First-principles data

formula	space group	case	theory	remark	result
bare NiSi(010), in the setting Pnma, whose b is the shortest axis	-	surface Si atom (bonded to 4 Ni and Si, and to F and Mo of the adsorbate; 0.1 Å above the adsorbate-free surface's top heavy atom) beside reacted MoF6 (split into F4Mo (on Ni and Si) and 2 × F (on Si)), coverage 0.89 per nm²	r2SCAN on r2SCAN+rVV10 geometries	the thin slab distorts; the surface is metastable, as it has a lower form; other products may be lower	Bader charge of Si (ground state) 0.89 e; Bader charge of Si (with the core hole, counting its charge) 0.21 e
a-In–Ga–Zn–O with cation ratio In:Ga:Zn = 1:3:6	-	O atom (neighbours Ga at 1.93 Å (which has 4 O), Zn at 2.00 Å (4 O), Zn at 2.00 Å (4 O), In at 2.51 Å (5 O); 2.87 Å from the defect) at an O vacancy (charge +2; the missing O was bonded to 1 In and 2 Zn; nearest metals In at 2.3 Å, Zn at 2.6 Å, Zn at 2.9 Å, Zn at 2.9 Å and Zn at 3.1 Å), 1 eV smearing, energy calibration from the experimental ZnO peak position	LAK with a full core hole on r2SCAN geometries	not checked against measurements; a learned potential made the glass	peak cross-section of the O K-edge absorption (1st of 2 peaks) 1.07 Mb; peak cross-section of the O K-edge absorption (2nd of 2 peaks) 0.43 Mb
gas-phase dissociative ionization e⁻ + PMe2(OtBu) → PMe2 + OtBu⁺ (rearranged) + 2 e⁻	-	-	PBE0-D3(BJ)//ωB97X-D3(BJ)	not checked against measurements	thermochemical threshold energy at 0 K 9.37 eV
rupture of the silicon–carbon bond of the low-k organosilicate model compound Si(CH3)2(OH)-CH3 by HF in an aqueous medium	-	adduct-free direct alternative to the lowest reaction path identified, at 1 M etchant with 3 more explicit waters	ωB97M-V/C-PCM//B3LYP-D4	this method missed its lab check	Gibbs energy barrier at 25 °C (largest rise from the reactants or any minimum reached first) 181.8 kJ/mol
F-43m SiGe containing 3.7×10²⁰ cm⁻³ of Al_Si defects (1.56% of Si sites)	-	long-range-ordered alloy, regularly spaced neutral dopants, constrained to the pristine r2SCAN cell, no SO coupling	TASK on r2SCAN geometries	the same calculation in HSE06 missed its lab check	optical effective mass (undoped host with as many holes in rigid bands) 0.273 m_e; unscreened plasma energy (undoped host with as many holes in rigid bands) 1.36 eV
Se vacancy near the interface of amorphous HfO2 on monolayer WSe2	-	1.6 Å from interface 1, on the WSe2 monolayer side	TASK	one site in one model; shallow levels aren't counted	stable charge with the Fermi level at the VBM of monolayer WSe2 0.00 e; stable charge with the Fermi level at the CBM of monolayer WSe2 -1 e
Be	P63/mmc	slip by 1/3[-12-10] on (10-11)	PBEsol on r2SCAN geometries	not checked against measurements	unstable stacking fault energy (also relaxed sideways) 1623 mJ/m²
Mg-doped wurtzite GaN with 12.5% cation substitution and compensating N vacancies on 4.17% of N sites	-	unstressed, one Ga42Mg6N46 SQS, +P to −P along the lowest unconstrained path located, 48 f.u. switched	HSE06 on r2SCAN+rVV10 geometries	not checked against measurements	switching barrier 85.9 meV per formula unit
gas-phase reaction [LiBr]2 → 2 LiBr	-	-	a collision-limit estimate on CCSD(T)//PBE0-D3(BJ)	not checked against measurements	log10 of an upper bound on the high-pressure rate constant in s⁻¹ (200 °C) -5.8; log10 of an upper bound on the high-pressure rate constant in s⁻¹ (300 °C) -2.0; log10 of an upper bound on the high-pressure rate constant in s⁻¹ (400 °C) 0.7
amorphous HfO2 surface with an OH density of 6.7 nm⁻²	-	reaction [C4H9O3P]H* + Hf(NEtMe)4 → [C4H9O3P]Hf(NEtMe)3* + HNEtMe (Hf(NEtMe)4 = tetrakis(ethylmethylamido)hafnium) at a full inhibitor layer of butylphosphonic acid (bound by BuPO3H2 + OH* → PC4H10O3* + H2O; 3.3 per nm²), less one molecule per cell,, 1.19 nm² surface unit cell	ωB97M-V//r2SCAN+rVV10	not checked against measurements; one patch of a glass that a learned potential made; other bonds change too; the separated products may be too high	reaction energy (from the separated reactants to the separated products) -1.36 eV
bixbyite In2O3	Ia-3	F on O's site next to N on O's site, charge 0, C1 symmetry, local vibrational mode: the only one	r²SCAN	its lab check passed, but had no case like this	isotope shift of the harmonic wavenumber (¹⁵N in place of ¹⁴N at the defect's N) -17.9 cm-1
crystalline InGaZnO4 (R3m) at a substitutional Tl doping level of 1.4×10²¹/cm³ (Ga-site fraction 11.1%)	-	crystalline, Ga and Zn in distinct layers, ordered neutral dopants, lattice constants fixed at pristine r2SCAN values, SOC neglected	r²SCAN	not checked against measurements	dopant scattering potential for electrons (rms matrix element times cell volume, between states 0.73 Å⁻¹ apart and 1.51 eV from the band edge) 170 eV Å³